Simulation summary

Calculations on Li2MoOF5 [Cm] with PET-OMat-S (machine-learned potential) (remark: without LO-TO splitting) yield a highest zone-center phonon of 879 cm⁻¹.
With optB88-vdW, we obtain for La2IrTe [R-3m] a volume of 30.5 Å³ per atom.
Calculations on RbLi2As [R-3m] with MACE-MPA-0 (machine-learned potential) yield a bulk modulus of 21 GPa.
With OFR2, we obtain for Hf₄CuZn [P4/mmm] a volume of 18.6 Å³ per atom.
Calculations on Mg₄GeSe₃S₂ [Cm] with r²SCAN yield a volume of 19.9 Å³ per atom.
With EV93, we obtain for CaN₆ [Fddd] a computed smallest direct gap of 3.853 eV.
With HSE06, we obtain for Zr₃N₂ [R3̄m] (lattice parameters set to Ti₃N₂ values) a computed band gap of 0.00 eV.
With r²SCAN, we obtain for PdAl₂Se₄ [I4̄2m] a volume of 23.9 Å³ per atom.
With LDA, we obtain for Hf₄GeSi [I422] a density of states within about 0.2 eV of the Fermi level of 0.409 states/eV per atom.
Calculations on Al₅PAsSb₃ [Imm2] with PET-OMAD-S (machine-learned potential) yield an elastic Debye temperature of 314.9 K.
Calculations on Sr2CuZnN [P4/mmm] with MACE-MPA-0 (machine-learned potential) yield a lowest optical phonon at the zone centre (negative if imaginary) of 39.95 cm⁻¹.
With GGA-PBEsol, we obtain for NaIn₃P₂Te₂ [P4̄m2] (lattice parameters set to NaIn₃P₂Se₂ values) a lowest optical phonon at the zone centre (negative if imaginary) of -31.68 cm⁻¹.
With HSE06+D3(BJ), we obtain for C₂Cl₄S₂ [P2₁/c] a formation energy of -0.05 eV per atom.
With GGA-PBEsol, we obtain for Na₂Bi₂O₂SSe [P4mm] (+1.5% strain along the [001] axis, no transverse cell relaxation) a computed smallest direct gap of 1.324 eV.
Calculations on BaMg₅P₄ [P3̄m1] (ε_[11̄00] = +2.25%, uniaxial) with MACE-MPA-0 (machine-learned potential) yield a volume of 22.5 Å³ per atom.
With vdW-DF2, we obtain for YSc2InN4 [P4mm] (+2.25% biaxial strain in the (001) plane) a computed smallest direct gap of 0.520 eV.